| crystal | symmetry | case | theory | remark | result |
|---|---|---|---|---|---|
| Fr2CdTe2 | No. 72 | antimony-on-tellurium substitution (Sb_{Te}), sublattice concentration 1/12 | vdW-DF2 | - | net spin magnetic moment per cell 1.006 μB; highest spin magnetic moment among all atomic sites 0.266 μB |
| MgBrAt | No. 12 | aluminum-on-magnesium substitution (Al_{Mg}), sublattice concentration 1/12 | BEEF-vdW | - | net spin magnetic moment per cell 1.001 μB; highest spin magnetic moment among all atomic sites 0.243 μB |
| NiAgAl2 | P4/mmm | Fe substituting for Ni, 1 in 8 | PBEsol+SOC | doubtful | net spin magnetic moment per cell 1.139 μB |
| ordered Mg0.25Cd0.75Te | No. 215 | gallium-on-cadmium substitution (Ga_{Cd}), sublattice concentration 1/12 | HSE06 | doubtful | net spin magnetic moment per cell 1 μB |
| Mn5O8 | No. 166 | chlorine-on-oxygen substitution (Cl_{O}) (3-fold site), sublattice concentration 1/16 | HSE12s | - | net spin magnetic moment per cell 39 μB; highest spin magnetic moment among all atomic sites 4.367 μB |
| V3GaO8 | No. 8 | titanium-on-vanadium substitution (Ti_{V}) (site 1 of 3), 11.1% Ti doping | MS-B86bl | - | net spin magnetic moment per cell 5 μB; highest spin magnetic moment among all atomic sites 1.029 μB |
| CaMg6VO8 | No. 123 | neutral oxygen vacancy (Vac_{O}) (next to 1 Ca and 5 Mg), 32-atom simulation cell | r2SCAN-L | - | net spin magnetic moment per cell 6 μB; highest spin magnetic moment among all atomic sites 2.560 μB |
| UCu2P2O10 | No. 12 | neutral hydrogen in an interstitial position (H_{i}), 30-atom simulation cell | TM | doubtful | net spin magnetic moment per cell 0.177 μB; highest spin magnetic moment among all atomic sites 0.591 μB |